DFT results

Formula  Symmetry  Case  Functional  Remark  Result
wurtzite AlN  P63mc  Ge on Al's site next to Zr on Al's site, in its lowest form at each charge  HSE06  not checked against measurements  change in formation energy at a hydrostatic volume change of -1.5% (charge -1, Fermi level at the valence band top) 321 meV; change in formation energy at a hydrostatic volume change of +1.5% (charge -1, Fermi level at the valence band top) -316 meV; change in formation energy at -2% biaxial strain in the (001) plane (charge -1, Fermi level at the valence band top) 768 meV; change in formation energy at +2% biaxial strain in the (001) plane (charge -1, Fermi level at the valence band top) -801 meV; change in formation energy at -1% strain under uniaxial stress along [100] in the most favourable orientation (charge -1, Fermi level at the valence band top) 138 meV; change in formation energy at +1% strain under uniaxial stress along [100] in the most favourable orientation (charge -1, Fermi level at the valence band top) -148 meV
bixbyite scandia  -  N_{O}–Zr_{Sc} complex, lowest-energy configuration for each charge state  HSE06  not checked against measurements  change in formation energy at a hydrostatic volume change of -1.5% (charge 0) 62 meV; change in formation energy at a hydrostatic volume change of +1.5% (charge 0) -58 meV; change in formation energy at -2% biaxial strain in the (001) plane in the most favourable orientation (charge 0) 85 meV; change in formation energy at +2% biaxial strain in the (001) plane in the most favourable orientation (charge 0) -90 meV; change in formation energy at -1% strain under uniaxial stress along [110] in the most favourable orientation (charge 0) 8 meV; change in formation energy at +1% strain under uniaxial stress along [110] in the most favourable orientation (charge 0) -28 meV
4H-silicon carbide  -  C_{Si}–C_{Si} complex, lowest-energy configuration for each charge state  HSE06  a charge isn't stable at this strain; not checked against measurements  change in formation energy at a hydrostatic volume change of -1.5% (charge +1, Fermi level at the valence band top) -349 meV; change in formation energy at -2% biaxial strain in the (001) plane (charge +1, Fermi level at the valence band top) -712 meV
α-aluminum oxide  -  C_{Al}–Y_{Al} complex, lowest-energy configuration for each charge state  HSE06  the supercell may bias an open shell's anisotropy; not checked against measurements  change in formation energy at a hydrostatic volume change of -1.5% (charge 0) 329 meV; change in formation energy at a hydrostatic volume change of +1.5% (charge 0) -333 meV; change in formation energy at -2% biaxial strain in the (001) plane (charge 0) 388 meV; change in formation energy at -1% strain under uniaxial stress along [100] in the most favourable orientation (charge 0) 26 meV; change in formation energy at +1% strain under uniaxial stress along [100] in the most favourable orientation (charge 0) -118 meV